DFT results

* rhombohedral HgAsP in R3m: r²SCAN+rVV10 root-mean-square displacement of Hg along one axis at 298 K 0.261 Å, root-mean-square displacement of As along one axis at 298 K 0.132 Å, root-mean-square displacement of P along one axis at 298 K 0.133 Å
* hexagonal K3Bi in P6_3/mmc: r²SCAN and r²SCAN+rVV10 static k value 11.8
* monoclinic Cs6InAs3 in P2_1/m: r²SCAN+rVV10 r.m.s. amplitude of vibration of cesium parallel to the a axis at 298 K 0.176 Å, square root of the b-axis mean-square displacement of Cs at 298 K 0.167 Å, root-mean-square displacement of cesium along the c axis at 298 K 0.175 Å, r.m.s. amplitude of vibration of indium parallel to the a axis at 298 K 0.129 Å, square root of the b-axis mean-square displacement of In at 298 K 0.124 Å, root-mean-square displacement of indium along the c axis at 298 K 0.126 Å
* spinel Y2ZnS4: HSE06 electronic contribution to the dielectric constant 5.46, optical refractive index 2.34, double refraction 0.000, below-gap reflectance 0.161, electronic contribution to the polarizability 23.6 Å³ per formula unit